First-principles data

Calculations on an O atom (neighbours Ga at 1.86 Å (which has 4 O), Zn at 2.04 Å (4 O), Zn at 2.12 Å (4 O), In at 2.34 Å (6 O)) in amorphous InGaZnO4 of low density (4.75 g/cm³) (defect-free, quenched sample 8) with LAK ΔSCF on r2SCAN geometries (remark: not checked against measurements; a learned potential made the glass) yield a ΔBE(O 1s) relative to the O mean in the defect-free film of -0.23 eV.